We ran SevenNet-0 (machine-learned potential) on monoclinic HfZrTiTeSe5 (space group Cm) (remark: doubtful: it includes the strain energy of another functional's geometry) and found that its formation enthalpy is -1.2 eV per atom.
We ran MS-B86bl on cubic Ta3Al2C (space group P4132) and found that its formation enthalpy is -0.5 eV per atom.
When Bi2Sb2SeTe5 (space group Imm2) is calculated with HSE06 hybrid DFT (remark: doubtful: it includes the strain energy of another functional's geometry), the formation enthalpy is 0.0 eV per atom.
We ran r2SCAN meta-GGA on tetragonal GaAl2N3 (space group I-4m2) and found that its formation enthalpy is -1.3 eV per atom.
When Hf4AuSnN2 (space group P-6m2) is calculated with r2SCAN+SOC (remark: doubtful: it includes the strain energy of another functional's geometry), the formation enthalpy is -1.2 eV per atom.
We ran DFT-LDA on monoclinic Ti2Te3 (space group C2/m) (remark: doubtful: it includes the strain energy of another functional's geometry) and found that its formation enthalpy is -0.7 eV per atom.
We ran DFT (PBEsol) on cubic NaCaCoH6 (space group F-43m) and found that its formation enthalpy is -0.5 eV per atom.
When CaMn2NP (space group Cmcm) is calculated with r2SCAN meta-GGA, the formation enthalpy is -0.8 eV per atom.
When CrRu5Si4 (space group P4/mmm) is calculated with DFT-LDA (remark: not the ground state; doubtful: it includes the strain energy of another functional's geometry), the formation enthalpy is -0.5 eV per atom.
We ran PET-OMAD-S (machine-learned potential) on tetragonal Nb2VAu2 (space group I4/mmm) and found that its formation enthalpy is -0.2 eV per atom.
When orthorhombic BaZnO2 (space group Pna21) is calculated with DFT (PBEsol), the formation enthalpy is -2.0 eV per atom.
When SrCaRh2Ge2 (space group P4mm) is calculated with HSE06 hybrid DFT, the formation enthalpy is -0.8 eV per atom.
We ran WC on YZn3N3 (space group P63/mmc) (remark: doubtful: it includes the strain energy of another functional's geometry) and found that its formation enthalpy is -0.6 eV per atom.
When HfFe5B2 (space group Immm) is calculated with MACE-MPA-0 (machine-learned potential), the formation enthalpy is -0.3 eV per atom.
We ran AM05 on triclinic ordered Ba0.5Sr0.5CuO4 (space group P1) (remark: doubtful: it includes the strain energy of another functional's geometry) and found that its formation enthalpy is -1.1 eV per atom.
When In3Bi3TeSe5 (space group Cm) is calculated with HSE06 hybrid DFT, the formation enthalpy is -0.3 eV per atom.